Ba3Ga2O6 (space group I4/mmm)
functional: PBEsol
m_e*: 0.34 m_e

Ge4SeS3 (space group Pm)
functional: rVV10
remark: doubtful
m_e*: 0.35 m_e